Task: estimate the HSE12 result for ScAl2N3 in P3m1, no. 156 (external pressure of 8 GPa).
Answer: calculated band gap 4.55 eV